Calculated properties

HISS run on near-interface O vacancy in SiO2/Si3N4, 0.4 Å into the amorphous Si3N4 from interface 2, at a site bonded to 2 Si (remark: one site in one model; the same calculation in HSE06 missed its lab check) finished: Et − Ev (+2/0), a-Si3N4 = 1.11 eV